Simulation summary

Q: What does PBEsol give for the band of the bend of NH bonded to two Si (the higher in wavenumber of 2 such; one mode per cell) at the reacting site before the step N-H* + SiMe2(NMe2)2 → N-SiMe(NMe2)2* + CH4 on β-phase Si₃N₄ (0001) surface with areal densities of 6.0 NH₂/nm² and 6.0 NH/nm² (A_cell = 1.5 nm²) (remark: not checked against measurements)?
A: The infrared band strength per cell for out-of-plane polarisation is 8.3 km/mol.

Q: What does a collision-limit estimate on r2SCAN-D4//PBE0-D3(BJ) with Lindemann falloff give for the gas-phase reaction CH2CHCCH → CHCHCCH + H (remark: not checked against measurements)?
A: The log10 of an upper bound on the rate constant in s⁻¹ at 300 °C, in 100 Pa of N₂ is -24.2.

Task: estimate the r²SCAN result for a B interstitial defect in Ru (ruthenium) (P6₃/mmc, No. 194) (B at the most stable site, with 6 Ru neighbors, α-rhombohedral boron reference) (remark: this method missed its lab check on heats of solution).
Answer: solution energy E_sol excluding zero-point energy 0.97 eV

Task: estimate the r2SCAN+rVV10 result for a Cl atom (in CH3AlCl; bonded to Al) of reacted AlMe2Cl (split into CH3AlCl (on Ir and O) and CH3 (on O)) on (111) surface of iridium with 25% of its fcc hollows occupied by oxygen in a 2×2 superstructure (surface coverage 0.98 nm⁻²) (remark: other products may be lower).
Answer: internuclear distance of the chlorine-aluminum bond 2.11 Å and z − z(top heavy atom of the adsorbate-free surface) 2.6 Å

Task: estimate the ωB97M-V//ωB97X-D3(BJ) result for gaseous AlF2.
Answer: spin multiplicity of the ground state 2

Task: estimate the HSE06 on r2SCAN geometries result for an O atom (bonded to 2 In, 1 Ga and 1 Zn at 1.90 to 2.25 Å) in amorphous In-Ga-Zn oxide (In:Ga:Zn = 2:1:1) (defect-free, quenched sample 6) (remark: such values missed their lab check; a learned potential made the glass).
Answer: ¹⁷O quadrupole coupling C_Q (eQV_zz/h) -2.71 MHz

Q: What does r2SCAN-D4//ωB97X-D3(BJ) give for the gas-phase dissociation CoOF2 → CoOF + F (remark: not checked against measurements)?
A: The bond dissociation energy at 0 K is 3.33 eV.

Task: estimate the r2SCAN ΔSCF on r2SCAN+rVV10 geometries result for a surface Si atom (bonded to 3 Co and 3 Si, and to N of the adsorbate; 0.1 Å below the adsorbate-free surface's top heavy atom) beside intact adsorbed pyridine on Si-terminated bare CoSi₂(111) surface (outermost trilayer Si-Co-Si) (surface coverage 0.91 nm⁻²) (remark: its lab check passed, but had no case like this).
Answer: Si 2p3/2 core-level binding energy relative to EF (calibrated against one experimental peak) 99.50 eV, EB(Si 2p3/2) − EB(substrate Si 2p3/2) 0.11 eV, Si 2p3/2 CLS in the initial-state approximation, relative to the substrate peak 0.14 eV and core-hole screening contribution to the Si 2p3/2 BE shift relative to the substrate signal -0.03 eV